isolated TiO2(100) slab of 10 cation planes built from the α-PbO2-like Pbcn phase, clean slab, indexed to a 4.5 × 5.5 × 4.9 Å bulk cell
functional: r²SCAN on r²SCAN+rVV10 geometries
remark: not checked against measurements; these methods wrongly put other TiO2 phases below rutile
formation energy from the bulk rutile polymorph (P42/mnm): 228.0 meV per cation
energy of the bulk counterpart above bulk rutile (P42/mnm): -19.5 meV per cation